Simulation summary

CoIr [R-3m], (11-20)-oriented surface, film thickness 7.8 Å
functional: LDA
density of states within about 0.2 eV of the Fermi level: 1.529 states/eV per atom
spin polarisation near the Fermi level: -11.69 %
largest spin moment on one atom: 1.480 μB

AlGaZnO4 [Imma], Sb substituting for Zn, 1 in 4
functional: PBE0
theoretical widest gap near the Fermi level: 1.701 eV
theoretical gap between filled and empty levels: 0.000 eV

B11 AgZr, (001)-oriented surface, film thickness 19.6 Å
functional: PBEsol
density of states within about 0.2 eV of the Fermi level: 0.900 states/eV per atom

Au5Cu3 [I4/mmm], Va_Cu^{0} (next to 10 Au and 2 Cu), supercell of 32 atoms, under gold-rich conditions
functional: PW91
remark: doubtful: it includes the strain energy of another functional's geometry
formation energy: 0.59 eV